compound	system	method	remark	reaction energy of the ligand's uptake [eV]
(110) ZnF2	reaction Zn(OiPr)* + F* + iPrOH(g) → Zn(OiPr)2* + HF(g) at a top Zn atom (originally bonded to 5 F), 1.65 nm² slab cell	HSE06-D3(BJ)//r2SCAN+rVV10	not checked against measurements; a state may be metastable	0.59